rev-vdW-DF2 run on CH-covered Si-terminated PtSi(011) (cell axes b < a < c), cell cross-section 1.58 nm^2 (remark: not checked against measurements; the surface itself rearranges; the thin slab's top layer has slid) finished: adlayer formation energy per adsorbate at 10.8/nm², with gaseous CH₄ and H₂ as reference states = 2.02 eV
r2SCAN+rVV10 run on Li-Ti co-doped wurtzite AlN with 2.08% Li and 4.17% Ti on the cation sites, zero pressure, one Al₄₅Ti₂LiN₄₈ SQS (remark: this method missed its lab check) finished: squared thickness-mode coupling factor k_t² = 8.0 %
r2SCAN-D4//PBE0-D3(BJ) run on the gas-phase reaction ZnMe(OtBu) → ZnMe(OH) + Me2C=CH2 (remark: not checked against measurements) finished: ΔH_298K for the reaction = 60.3 kJ mol⁻¹
HSE06 run on interstitial H near the Si₃N₄/Si(001) interface, interface 2, 0.2 Å deep in Si, 1 bonded N neighbours when charged +1, 1 bonded Si when charged -1 (remark: one site in one model) finished: net spin moment, q = -1 = 0.00 μ_B, distance from the H atom to its nearest bonded neighbor, Si, in the -1 charge state = 1.46 angstrom, intrinsic atomic orbital (IAO) partial charge of H in charge state -1 = -0.15 e
one-shot HSE06 on r2SCAN+rVV10 orbitals and geometries run on a free-standing (-111) film of 5 cation layers cut from monoclinic (P21/c) HfO2, bare (remark: this method missed its lab check; the k-mesh can miss a band edge) finished: ionisation energy from the bulk band edge (mean of both faces) = 8.02 eV
r2SCAN+rVV10 run on Si(100)-(2×1)-H phase with all dimers doubly occupied as H–Si–Si–H, band of the bend of SiH bonded to three Si (6 modes per cell) at the reacting site after the step Si-H* + SiCl4 → Si-SiCl3* + HCl, supercell cross-section 1.2 nm² (remark: the product may have lower forms) finished: lowest harmonic frequency in the band = 604 cm⁻¹, max. harmonic freq. in the band = 640 cm⁻¹
LC-ωPBE-D3(BJ)/SMD//B3LYP-D4 run on the aqueous cleavage of the Hf-O bond of Hf(OH)3-OAl(OH)2(H2O) (a cluster model of doped or mixed HfO2) by water, 3 further explicit waters, in pure water, hydrolysis (remark: this method missed its lab check; the change with temperature is unreliable; the metal has fewer neighbors than in many solids, so may react far more easily than its film; the metal may hold too few waters; ωB97M-V's barriers on metals are below measured ones; forms with a further bridge, which can be much lower, were left out) finished: base-10 logarithm of the per-bond Eyring rate (s⁻¹) in neat water at 80 °C = 3.4, base-10 logarithm of the per-bond Eyring rate (s⁻¹) in neat water at 160 °C = 4.9
ωB97X-D3(BJ) run on gaseous CoCl2(AsH3), name: (arsine)dichlorocobalt finished: Hirshfeld charge on Co = 0.30 e, Hirshfeld charge q(Cl) per atom = -0.30 e, Hirshfeld charge on the arsine ligand = 0.30 e, Hirshfeld spin density on Co = 2.64, integrated spin density on each Cl atom (Hirshfeld partitioning) = 0.14, Hirshfeld spin population on the arsine ligand = 0.10
LAK on r2SCAN geometries run on amorphous In-Ga-Zn oxide (In:Ga:Zn = 2:1:1), Zn atom (bonded to 4 O; to 5 O without the defect; 2.01 Å from the defect) at an O vacancy holding two H (charge +2; as one H on metal and a hydroxyl; the missing O was bonded to 1 In, 1 Ga and 2 Zn; nearest metals In at 1.8 Å, Zn at 2.0 Å, Zn at 2.2 Å, Ga at 2.4 Å and Zn at 3.6 Å) (remark: such values missed their lab check; a learned potential made the glass) finished: ⁶⁷Zn quadrupolar coupling constant C_Q = -17.0 MHz
HSE06 on r2SCAN geometries run on amorphous mixed oxide of indium, gallium and zinc in the atomic proportions 4:2:3, O atom (bonded to 2 In and 2 Ga at 1.84 to 2.43 Å), melt-quench model no. 5, without defects (remark: such values missed their lab check; a learned potential made the glass) finished: C_Q(¹⁷O) = -2.70 MHz
r2SCAN+rVV10//rev-vdW-DF2 run on CH₂C(a) → CHC(a) + H(a) on the Ir(211) facet (remark: not checked against measurements) finished: reaction energy with each species adsorbed separately = -0.75 eV
HSE06 run on zinc-blende AlAs, F_{As} center finished: E(2+/0) - E_VBM = 0.87 eV, E_CBM - E(2+/0) = 1.22 eV
LAK on r2SCAN geometries run on amorphous mixed oxide of indium, gallium and zinc in the atomic proportions 3:1:2, Zn atom (bonded to 4 O; 2.18 Å from the defect) at interstitial H (charge +1; as a hydroxyl; nearest metals Zn at 2.2 Å, Ga at 2.5 Å, In at 2.6 Å, In at 2.9 Å and In at 2.9 Å) (remark: such values missed their lab check; a learned potential made the glass) finished: ⁶⁷Zn quadrupolar coupling constant C_Q = -17.2 MHz
ωB97M-V/SMD//B3LYP-D4 run on the aqueous cleavage of the Si-O bond of Si(OH)3-OSi(OH)3 (a cluster model of SiO2) by F⁻, 2 further explicit waters, etchant at 1 mol/L, associative path (remark: this method missed its lab check) finished: contribution of the gas-phase electronic energy to Δ‡G at T = 25 °C = 50.6 kJ mol⁻¹, continuum solvation contribution to the Gibbs energy of activation at 25 °C = 1.8 kJ mol⁻¹, ZPE contribution to ΔG‡ at 25 °C = 1.3 kJ mol⁻¹, thermal enthalpy term in the activation free energy at 25 °C = -1.2 kJ mol⁻¹, entropy term (-TΔS) of the free energy barrier at 25 °C = 3.0 kJ mol⁻¹
rev-vdW-DF2//r2SCAN+rVV10 run on otherwise H-covered 4H-SiC(000-1) with bilayer steps, reaction SiF4(g) → SiF3* + F* (dissociative adsorption; SiF3 goes to the C atom and F to the Si atom) at an atom of a step's edge and a top atom bonded to it (bare Si and bare C), 2.62 nm² cell (remark: not checked against measurements) finished: reaction energy with the separated reactants as the zero of energy, to the product = -3.29 eV
RPBE//rev-vdW-DF2 run on CHCHCHCHCH adsorbed on Ni(111) (remark: the same calculation in rev-vdW-DF2 missed its lab check) finished: formation energy with CH₄(g) and H₂(g) as reference states = 6.82 eV
B2GP-PLYP-D3(BJ)//ωB97X-D3(BJ) run on gas-phase dissociative ionization e⁻ + ZrCl4(thf) → ZrCl4⁺ + THF + 2 e⁻, thf: tetrahydrofuran (remark: not checked against measurements) finished: reaction threshold energy from thermochemistry at 0 K = 12.33 eV
HSE06 run on free-standing 2H-MoSe₂ monolayer with an B interstitial inside the layer (remark: such sites, shapes and spins missed their lab check) finished: net spin magnetic moment (q = -1) = 0.0 μ_B, separation between the B atom and its closest neighbour, Mo, for q = -1 = 2.14 angstrom, Bader partial charge on the B atom, cell charge -1 = 0.07 e
CCSD(T)//ωB97X-D3(BJ) run on gas-phase ion-pair dissociation e⁻ + ZrCl₂Br → ZrClBr⁺ + Cl⁻ + e⁻ (remark: not checked against measurements) finished: reaction threshold energy from thermochemistry at 0 K = 8.96 eV
r2SCAN run on amorphous InGaZnO4 of low density (4.75 g/cm³), O atom (bonded to 1 In, 1 Ga and 1 Zn; 3.41 Å from the defect) at interstitial H (charge -1; as H on metal; nearest metals Ga at 1.5 Å, In at 3.0 Å, Ga at 3.2 Å, Ga at 3.4 Å and Ga at 3.5 Å) (remark: such values missed their lab check; a learned potential made the glass; usually not the lowest form at this charge; the sign means little, as η is near 1) finished: C_Q(¹⁷O) = -3.77 MHz, asymmetry η_Q of the quadrupole coupling tensor = 0.99
ωB97M-V//ωB97X-D3(BJ) run on gaseous SiHFCl2, name: dichlorofluorosilane (remark: not checked against measurements) finished: VDE of the anion = 2.54 eV
r2SCAN run on GaAs (F-43m) with Mg replacing 3.7% of the Ga atoms (8.1×10²⁰ cm⁻³), periodic charge-neutral doping, pristine r2SCAN lattice constants (remark: not checked against measurements) finished: theoretical strain-induced band-gap shift (dopant lattice strain only) = -0.044 eV
ωB97X-D3(BJ) run on vapor-phase oxidative addition (OA) step IrCl₃ + SiH₄ → IrH(SiH₃)Cl₃ (remark: spin-contaminated) finished: S(TS) − ΣS(isolated starting reactants) at 298 K and 1 bar for step 1 of 2 on the singlet path = -132.6 J/(mol K), ZPE contribution to ΔH‡ referenced to infinitely separated reactants (singlet channel, step 1 of 2) = 2.1 kJ mol⁻¹
r2SCAN-D4//PBE0-D3(BJ) run on gas-phase reaction InMe2(NiPr2) → InMe2 + NiPr2 (remark: not checked against measurements) finished: bond dissociation enthalpy, ΔH_298 = 232.0 kJ mol⁻¹